Simulation summary

LDA predicts that RuNi2Ge6 [P-3m1] (on the lattice of RuNi2Si6) has a density of states within about 0.2 eV of the Fermi level of 0.333 states/eV per atom. PBEsol predicts that YAu2Tl [Fm-3m] has a density of states within about 0.2 eV of the Fermi level of 0.423 states/eV per atom and a mean Fermi velocity of 8.778 10⁵ m/s. PW91 gives YbTlSSe [R3m, rhombohedral] a density of states within about 0.2 eV of the Fermi level of 1.818 states/eV per atom and a mean Fermi velocity of 1.063 10⁵ m/s. PBE predicts that Au2CuIn [P4/mmm] (+3% biaxial strain in the (001) plane) has a density of states within about 0.2 eV of the Fermi level of 0.292 states/eV per atom, a mean Fermi velocity of 11.61 10⁵ m/s, an energy relative to the unstrained cell of 4.429 meV/atom and a mean in-plane stress, positive in tension of 1.141 GPa. PBE predicts that PtNi3GeSi3 [Pm, monoclinic] (+2.4% biaxial strain in the (001) plane) has a density of states within about 0.2 eV of the Fermi level of 0.287 states/eV per atom, an energy relative to the unstrained cell of 10.97 meV/atom and a mean in-plane stress, positive in tension of 5.307 GPa. PBE predicts that CuBi [R-3m, rhombohedral] has a density of states within about 0.2 eV of the Fermi level of 0.455 states/eV per atom and a mean Fermi velocity of 11.99 10⁵ m/s. optB88-vdW gives Fe2GaAs [P2_1, monoclinic] a density of states within about 0.2 eV of the Fermi level of 1.022 states/eV per atom. r2SCAN predicts that TiAl [P-6m2, hexagonal] (-1% biaxial strain in the (0001) plane) has a density of states within about 0.2 eV of the Fermi level of 1.041 states/eV per atom and a mean Fermi velocity of 3.373 10⁵ m/s. PBE gives Ag2AuSn [Pm] a density of states within about 0.2 eV of the Fermi level of 0.297 states/eV per atom. LDA gives melonite (NiTe2) (-1% biaxial strain in the (0001) plane) (remark: doubtful: the average over energy may be far from the value at the Fermi level itself, and can even change the other way) a density of states within about 0.2 eV of the Fermi level of 0.535 states/eV per atom. r2SCAN predicts that MnVO4 [Cmmm] (+2% biaxial strain in the (001) plane) has a density of states within about 0.2 eV of the Fermi level of 0.276 states/eV per atom, a spin polarisation near the Fermi level of 99.90 % and a largest spin moment on one atom of 3.136 μB. PBEsol gives hexagonal close-packed Y (remark: doubtful) a density of states within about 0.2 eV of the Fermi level of 1.938 states/eV per atom.